Calculated properties

According to r2SCAN ΔSCF, an O atom (neighbours Ga at 1.86 Å (which has 4 O), Ga at 1.88 Å (4 O), Zn at 1.90 Å (3 O); 2.85 Å from the defect) at an O vacancy (charge +2; the missing O was bonded to 1 In, 1 Ga and 2 Zn; nearest metals Ga at 2.5 Å, In at 2.6 Å, Zn at 2.6 Å, Zn at 3.4 Å and Ga at 3.5 Å) in amorphous InGaZnO_x (In/Ga/Zn molar ratio 1/2/1) (remark: not checked against measurements; a learned potential made the glass; without the cell's charged background, about 0.2 eV higher per unit of positive charge) has a core-level O 1s binding-energy shift (relative to its element's mean in the defect-free film) of 1.01 eV. At the LAK ΔSCF on r2SCAN geometries level, an O atom (neighbours Ga at 1.92 Å (which has 4 O), Zn at 2.16 Å (4 O), In at 2.16 Å (6 O), In at 2.23 Å (5 O); 1.53 Å from the defect) at an O vacancy (charge +2; the missing O was bonded to 1 In and 2 Ga; nearest metals Ga at 2.0 Å, In at 2.1 Å, In at 2.8 Å, Ga at 3.0 Å and Ga at 3.1 Å) in a-InGaZnO4 model prepared by cooling at 270 K/ps (remark: not checked against measurements; a learned potential made the glass; without the cell's charged background, about 0.2 eV higher per unit of positive charge) shows a core-level O 1s binding-energy shift (relative to its element's mean in the defect-free film) of 1.15 eV. According to PBEsol ΔSCF on HSE06 geometries, an O atom (bonded to 4 Al at 1.78 to 2.16 Å; 4.9 Å from the defect's centre; 3.3 Å into the amorphous Al2O3 from the interface) at interstitial H (charge +1; 1.8 Å into the amorphous Al2O3 from the interface) in a stack of amorphous ZrO2 on amorphous Al2O3 (remark: atoms' shifts narrowly missed their lab check; one small model of the interface; includes this model's interface dipole) has a core-level O 1s binding-energy shift (relative to the mean line inside the amorphous ZrO2 without the defect) of 1.47 eV, an initial-state part of the O 1s shift (relative to the mean line inside the amorphous ZrO2 without the defect) of 0.41 eV and a final-state (screening) part of the O 1s shift (relative to the mean line inside the amorphous ZrO2 without the defect) of 1.06 eV. According to HSE06 ΔSCF on r2SCAN+rVV10 geometries, an O atom (in C5HF6O2; bonded to C, and to 2 Zn of the surface) of reacted hexafluoroacetylacetone (enol) (split into C5HF6O2 (on Zn) and H (on O)) on wurtzite ZnO(10-10) face after fluorination to 11.9 F atoms per nm² (coverage 0.75 per nm²) (remark: not checked against measurements; the surface is metastable, as it has a lower form; other products may be lower) has a core-level O 1s binding-energy shift (relative to O bonded to C in gaseous Hhfac) of -0.23 eV.